Computed values

PBEsol on r2SCAN+rVV10 geometries predicts that an isolated slab with 8 metal-atom layers built from bulk ferroelectric Pca21 ZrO2 in the (101) orientation (polar axis c, with 1 HCl taken up on each face per 37 Å² cell, faces named by its polarization as cut) (remark: not checked against measurements; the film left that phase as it relaxed, and what it became depends on the search) has an excess energy per surface area (mean of both faces, relative to the crystal and free HCl at 0 K) of 0.611 J/m², an energy relative to the bulk monoclinic (P21/c) phase and free HCl at 0 K of 228.9 meV per cation and an energy change from the bare film (per HCl taken up, negative if favorable) of -2.715 eV.